Computed values

* Cl-substituted, OH-terminated amorphous InGaZnO4 (rearranged, 0.9 OH nm⁻² replaced), 1.16 nm² cell: r2SCAN+rVV10 (remark: one patch of a glass that a learned potential made) change in the vacuum level from the unmodified surface, with potentials aligned deep in the slab 0.51 eV
* OH-terminated amorphous SiO2 (4.1 OH nm⁻²), reaction [C2F3O2]* + Ru(EtCp)2 → EtCp* + [C2F3O2]Ru(EtCp) (Ru(EtCp)2 = bis(ethylcyclopentadienyl)ruthenium) at a full inhibitor layer of CF3COOH (bound by CF3COOH + OH* → C2O2F3* + H2O; 3.4 per nm²), less one molecule per cell,, 1.45 nm² cell, gas at 10 Pa: transition-state theory on ωB97M-V//r2SCAN+rVV10 (remark: not checked against measurements; a higher saddle may lie on the way; from a constrained structure, not a true saddle; one patch of a glass that a learned potential made; the by-product is still bonded; the separated products may be too high; the slab has a lower form; with estimated vibrations) common logarithm of the net per-site reaction rate in s⁻¹ at 150 °C, competition from other reactions ignored -30.4, common logarithm of the net per-site reaction rate in s⁻¹ at 250 °C, competition from other reactions ignored -24.0, common logarithm of the net per-site reaction rate in s⁻¹ at 350 °C, competition from other reactions ignored -19.7